Computed values

BiSb$_{2}$As$_{5}$Te$_{6}$ [Pm, No. 6]
functional: DFT-PBEsol
mixing energy relative to Bi$_{3}$As$_{5}$Te$_{6}$ and Sb$_{3}$As$_{5}$Te$_{6}$ in the Pm structure: 2.365 meV/atom